[DFT-HSE06] diamond cubic silicon, point defect Mn(Si), M_tot = 2 μ_B at q = +1, M_tot = 3 μ_B at q = 0 (remark: may be a broken-symmetry spin state; such values missed their lab check): emission width at 0 K (electron capture at charge +1) = 0.10 eV, emission width at 0 K (hole capture at charge 0) = 0.11 eV
[B2GP-PLYP-D3(BJ)//ωB97X-D3(BJ)] gaseous GeH2Et2, name: diethylgermane (remark: not checked against measurements): vertical ionization energy = 9.88 eV, adiabatic ionization energy = 8.95 eV
[harmonic transition-state theory on optB88-vdW//rev-vdW-DF2] the reaction SiH* → H* + Si* on Rh(211) precovered with 20.6 Si per nm², 1.07 nm² cell (remark: the same calculation in rev-vdW-DF2 missed its lab check on clean surfaces' barriers; the surface itself rearranges; the layer rearranges into a lower form than its reference; an adsorbed state may be short-lived; the layer has a lower arrangement that the search missed; the barrier may be too high, as the path starts above the reactants' lowest state; counts from the reactant's rearranged layer; the top may be too high, as its layer is in a higher form than the reactant's; a lower path, on which other bonds change too, may exist): log10 of the backward rate constant in s⁻¹ (300 °C, per site at unit coverages) = 3.6
[harmonic transition-state theory on rev-vdW-DF2] MoOCl3* → MoOCl2* + Cl* on Mo(321) (remark: this method missed its lab check on barriers; it probably has a faster way to split; no saddle, as the path falls straight to the products): log10 of the forward rate constant in s⁻¹ (200 °C) = 12.5, log10 of the forward rate constant in s⁻¹ (300 °C) = 12.5, log10 of the forward rate constant in s⁻¹ (400 °C) = 12.5, log10 of the backward rate constant in s⁻¹ (300 °C, per site at unit coverages) = 5.5, log10 of the reaction probability per collision from the gas (300 °C) = 0.0
[DFT-HSE06] O vacancy in a TiN(001)/amorphous HfO2/TiN(001) stack, in the a-HfO2 dielectric, 6.2 Å from the terminating plane of the electrode at interface 1, first shell of 3 Hf, density per area 8.6×10¹³ cm⁻² (remark: one site in one model): charge state at the electrode's Fermi level = 2 e, number of Bader electrons that the electrode gains from the defect = 0.83, shortest distance across the vacancy, Hf-Hf = 3.17 Å
[DFT-r2SCAN] α-quartz silica, Sn(Si)–H(i), charge +1, atom: O with 1 H at 1.00 Å, 1 Si at 1.71 Å and 1 Sn at 2.09 Å, 1.0 Å from the defect: Bader charge of O (ground state) = -1.45 e, change in the Bader charge of O (from the perfect crystal) = 0.17 e
[ωB97M-V//ωB97X-D3(BJ)] gas-phase electron-impact dissociative ionization SbCl3(PH3) + e⁻ → Cl⁺ + SbCl2(PH3) + 2e⁻ (remark: not checked against measurements): thermochemical threshold energy at 0 K = 16.35 eV
[DFT-r2SCAN] monoclinic HfO2 [P21/c], Ba on Hf's site next to N on O's site, charge +2, at a 3-fold site of O, C1 symmetry, atom: the defect's N, with 2 O, 2 Hf and 1 Ba as neighbours: single-atom (Einstein) wavenumber (stiffest axis, with all other atoms held) = 920 cm-1, single-atom (Einstein) wavenumber (middle axis, with all other atoms held) = 688 cm-1, single-atom (Einstein) wavenumber (softest axis, with all other atoms held) = 331 cm-1